Simulation summary

Task: estimate the DFT (r2SCAN) result for the point defect Te_O in monoclinic HfO2 (on the O site with 4 Hf neighbours at a mean 2.20 Å, net spin 0 μB at charge +4 and 1 μB at charge +3) (remark: it has rearranged away from the named sites; one charge is never the lowest (negative U); an unsure charge correction; such energies were too low in their lab check).
Answer: photon energy of vertical emission on electron capture at charge +4, if radiative 1.13 eV and vertical defect-to-conduction-band transition energy, initial charge +3 3.98 eV